First-principles data

DFT-r2SCAN predicts that CuAu₂Zn₃ (No. 164) has a ΔEf of -0.2 eV per atom.